Compound; Case; Theory; Remark; Result
β-Si3N4(0001) (NH2: 6.0 nm⁻², NH: 6.0 nm⁻²); "etch step (*N)2GeF2 + HF(g) + H2O(g) → (*N)GeF3···*NH + H2O(g) (HF adding across the Ge-N back bond, with H2O as the proton's relay; once the site has reacted with 1 HF; Ge in place of the reacting Si atom; the site also has a dative bond to *NH2), supercell cross-section 1.50 nm²"; r²SCAN+rVV10; -; "length of the new Ge-F bond in the product 1.88 Å; length of the new N-H bond in the product 1.03 Å"
α-cristobalite SiO2(101) with 4.9 single silanols per nm²; "etch step (*O)2GeF2 + HF(g) → (*O)GeF3 + *OH (HF breaking the Ge-O back bond; once the site has reacted with 1 HF; Ge in place of the reacting Si atom), 1.63 nm² cell"; r²SCAN+rVV10; -; "length of the new Ge-F bond in the product 1.74 Å; length of the new O-H bond in the product 0.97 Å"
Si0.5Ge0.5(100)-(2×1), with one F on each dimer atom; "etch step (*Si)2GeF2 + HF(g) → (*Si)GeF3 + *SiH (HF breaking the Ge-Si back bond; once the site has reacted with 1 F2), at a site where one Ge atom starts bonded to F at 1.72, F at 1.77, Si at 2.39, Si at 2.40 Å, 1.22 nm² cell"; r²SCAN+rVV10; one random arrangement of the alloy; "length of the new Ge-F bond in the product 1.70 Å; length of the new Si-H bond in the product 1.49 Å"
H/Ge(100)-(2×1) with H-Ge-Ge-H dimers; etch step (*Ge)2(*GeH)GeF + HF(g) + H2O(g) → (*Ge)2GeF2 + *GeH2 + H2O(g) (HF breaking the Ge-Ge dimer bond, with H2O as the proton's relay), supercell cross-section 1.28 nm²; r²SCAN+rVV10; -; "length of the new Ge-F bond in the product 1.75 Å; length of the new Ge-H bond in the product 1.53 Å"
(2×1)-reconstructed Si(100) carrying one F on every dimer atom; "etch step (*Si)2(*SiF)GeF + F2(g) → (*Si)(*SiF)GeF2 + *SiF (F2 breaking the Ge-Si back bond; Ge in place of the reacting Si atom), 1.18 nm^2 surface supercell"; r²SCAN+rVV10; -; "length of the new Ge-F bond in the product 1.72 Å; length of the new Si-F bond in the product 1.63 Å"